[GGA-PBEsol] GaAl3PSb3 (space group R3m): frequency of the lowest Γ-point optical mode (negative values denote imaginary frequencies) = 41.40 cm^-1
[EAM (force field)] Ti2TaNi2Al5 (space group No. 127) (remark: doubtful: it relaxed to a cell whose proportions differ from the given one's by over 8%): frequency of the lowest Γ-point optical mode (negative values denote imaginary frequencies) = -25.81 cm^-1
[SevenNet-l3i5 (machine-learned potential)] Pt4NiCu5 (space group C2/m): frequency of the lowest Γ-point optical mode (negative values denote imaginary frequencies) = 58.61 cm^-1
[GGA-PBEsol] La4Au2Ag3 (space group P-3m1): frequency of the lowest Γ-point optical mode (negative values denote imaginary frequencies) = 40.57 cm^-1